Calculated properties

DFT (PBEsol) predicts that the (110) surface of Nb2WMo [F-43m] (9.0 Å film) has a work function of 4.58 eV.
DFT (PBEsol) gives a neutral vacancy on the Al sublattice (VAl) (site 1 of 4) in GaAl₄B₃N₈ [No. 8] (32-atom cell) (remark: doubtful: the cell, or its vacuum, may be too small for this result) a total spin moment m_s of the cell of 1 Bohr magnetons and a maximum atom-resolved spin moment of 0.411 Bohr magnetons.
r2SCAN meta-GGA predicts that LaLu₂AlO₆ [No. 31] has a volume per atom of 13.2 Å^3/atom.
PBEsol+DMFT gives a Zr₂MnRh(110) slab [No. 123] (4.5 Å film) a largest persistent d-electron local moment in the paramagnet of 0.533 Bohr magnetons, a largest instantaneous d-shell magnetic moment of 2.072 Bohr magnetons and a quasiparticle mass enhancement of 1.224.
r2SCAN+rVV10 gives Mg2FeRh4Ge [P4/mmm] a N(E) within ~0.4 eV of E_F of 0.234 states/eV per atom, a spin polarization ratio near the Fermi energy of 0.33 % and a maximum atom-resolved spin moment of 3.531 Bohr magnetons.
PBEsol+DMFT predicts that a Te-on-I substitution (TeI) in Mo₃S₃I [No. 148] (1 in 4) has a largest persistent d-electron local moment in the paramagnet of 0.159 Bohr magnetons and a largest instantaneous d-shell magnetic moment of 1.746 Bohr magnetons.
r2SCAN+rVV10 predicts that Fe₄Pt₂Pd₃ [No. 12] has a total magnetic moment per atom of 1.60 μB/atom.
r2SCAN+D3(BJ) predicts that Zr₂SSeTe₂ [No. 6] has a volume per atom of 27.6 Å^3/atom.
r2SCAN+D3(BJ)+SOC predicts that an In-on-Mo substitution (InMo) in TaWMo₂Se₈ [No. 44] (1 in 4) has a N(E) within ~0.4 eV of E_F of 0.520 states/eV per atom.
DFT (PBEsol) predicts that the (110) surface of MnFeAs [F-43m] (3.8 Å film) (remark: doubtful) has a N(E) within ~0.2 eV of E_F of 0.852 states/eV per atom and a maximum atom-resolved spin moment of 2.665 Bohr magnetons.
MACE-MPA-0 (machine-learned potential) gives Ta₂V₂Cr₇WMo₄ [No. 121] a polycrystalline shear modulus in the Voigt-Reuss-Hill approximation of 92.79 GPa, a Young's modulus E in the Hill approximation of 250.1 GPa, a highest Γ-point phonon frequency of the simulation cell of 298.1 1/cm, an alloy formation enthalpy from the P4̄m2 parent compounds TaVW₄Mo₂ and TaVCr₄Mo₂ of 12.58 meV atom⁻¹, an isotropic Poisson ratio (VRH) of 0.348 and an aggregate compressional wave velocity V_P of 6.238 km/s.
DFT (PBEsol) predicts that a Sb-on-Zn substitution (SbZn) (site 1 of 2) in CdZn₂S₃ [No. 160] (1 in 8) has an energy of substitution of 3.34 eV.
DFT-LDA predicts that CuNi₃O₄ [No. 69] has a calculated E_gap of 0.00 eV.
r2SCAN meta-GGA gives an In-on-Ge substitution (InGe) in Sc₄GeN₃ [No. 194] (1 in 6) a cell parameter a of 3.214 angstrom, a c of 24.09 angstrom, an average of the 12 shortest interatomic distances from the doping site of 3.092 angstrom and a relative change in volume per atom of 1.092 %.
r2SCAN meta-GGA gives the (100) surface plane of sodium zinc arsenate (NaZnAsO₄) [No. 82] (5.1 Å film) an EA of 2.54 eV.
DFT (PBEsol) predicts that IrRu₃Cu₂ [No. 164] has a volume per atom of 13.1 Å^3/atom.
r2SCAN+D4 gives a SrAu₂AgZn₂(112̄0) slab [No. 164] (4.5 Å film) (remark: doubtful) a N(E) within ~0.2 eV of E_F of 0.332 states/eV per atom.
DFT (PBEsol) predicts that a neutral vacancy on the Ta sublattice (VTa) (next to 12 Fe, 1 Ga and 3 Nb) in Ta₂NbFe₈Ga [No. 156] (36-atom cell) (remark: doubtful) has a mean outward relaxation of the nearest neighbours around the defect of -0.044 angstrom and a maximum host-atom displacement of 0.265 angstrom.
HSE06 hybrid DFT gives a Si-on-P substitution (SiP) in BaMnP₂Se₈ [No. 147] (1 in 6) (remark: doubtful) a calculated largest energy gap near the Fermi level of 0.464 eV.
DFT (PBEsol) gives MgZn₅GeO₈ [No. 71] a ⟨ε_∞⟩ of 4.401 and a long-wavelength refractive index n_∞ averaged over polarisation directions of 2.098.
MS-PBEl gives Nb3Ru [P4/mmm] a N(E) within ~0.4 eV of E_F of 0.594 states/eV per atom.
HISS gives a neutral vacancy on the In sublattice (VIn) in Zr₆RuIn [No. 148] (32-atom cell) a N(E) within ~0.4 eV of E_F of 0.698 states/eV per atom.
r2SCAN+D3(BJ)-ATM gives the (001) surface of TaIrO4 [C2/m] (12.7 Å film) a calculated E_gap of 0.59 eV.
TASK gives Sc₂WBiO₈ [No. 65] a calculated E_gap of 0.00 eV.
DFT (PBEsol) gives neutral Ar at an interstitial site (Arᵢ) in GdMnGe₂O₇ [No. 67] (44-atom cell) a maximum host-atom displacement of 0.176 angstrom.
vdW-DF-C09 predicts that AlIn₂Se₃ [No. 1] has a conduction-band effective mass of 0.14 mₑ.
HSE06 hybrid DFT gives In₂Al₂PSb₃ [No. 35] a θ_D from the mean sound velocity of 271.3 K.
OFR2 predicts that Pd substituting for Pt in Ca2Pt3Sn [R-3m] (1 in 12) has a N(E) within ~0.4 eV of E_F of 0.435 states/eV per atom.
HSE06 hybrid DFT gives HfGeTe [No. 129] a calculated E_gap of 0.00 eV.
r2SCAN meta-GGA gives the (100) surface of WMoCr [P4/nmm] (9.1 Å film) an avg. NN distance r_NN of 2.519 angstrom, a distance between the top and bottom atomic planes of the slab of 7.536 angstrom and a shortest interatomic distance of 2.357 angstrom.
r2SCAN+rVV10 predicts that a NiV₂Se₄(010) slab [No. 12] (6.7 Å film) has a N(E) within ~0.2 eV of E_F of 0.840 states/eV per atom.
DFT-LDA predicts that a Co₂Cu₅(100) slab [No. 71] (6.1 Å film) has a maximum atom-resolved spin moment of 1.684 Bohr magnetons.